When a (01-11) slab of Mg3SeS2 (P-3m1, trigonal) is calculated with r²SCAN, the surface energy is 0.61 J/m².
We ran r²SCAN on SnIrSe (P21/c, monoclinic) and found that its calculated least direct gap is 1.02 eV.
When Cu2SiTeSe2 (Imm2, orthorhombic) is calculated with r²SCAN, the bulk modulus is 67 GPa.
When As2Te3 (P21/c, monoclinic) is calculated with r²SCAN+rVV10, the density is 5.74 g/cm³, the energy above competing phases is 23 meV/atom and the cohesive energy is 2.71 eV/atom. Experiment gives it a density of 6.1 g/cm³. Experiment gives As2Te3 (C2/m) a cohesive energy of 2.64 eV per atom (heats of formation).
When Mg2CdZn2Te5 (I-4m2, tetragonal) is calculated with HSE, the calculated least direct gap is 2.26 eV.
When BiSc4Te3 (P63/mmc, hexagonal) is calculated with r²SCAN, the formation energy is -1.22 eV per atom.
When LiYB12 (Fm-3m) is calculated with r²SCAN, the density is 2.70 g/cm³, the energy above competing phases is 28 meV/atom, the cohesive energy is 6.01 eV/atom and the states at Fermi level is 0.04 per eV per atom.
We ran HSE on CuRuO4 (Cmmm) and found that its calculated band gap is 1.32 eV.